| formula | symmetry | method | formation energy [eV per atom] |
|---|---|---|---|
| HfPtSi | F-43m | r2SCAN | -1.11 |
| Ba3Co2F12 | Pn-3m | r2SCAN+rVV10 | -3.32 |
| BInS2 | I4/mcm | HSE06+D3 | -0.50 |
| F3FrMg | Pm-3m | HSE06 | -3.19 |
| Ca3YO4 | I4/mmm | r2SCAN | -3.15 |
| BaO7Te2Ti | Ama2 | r2SCAN+rVV10 | -2.19 |
| WMoO6 | P-1 | r2SCAN | -2.19 |
| Zn4Te3Se | P-43m | r2SCAN+rVV10 | -0.59 |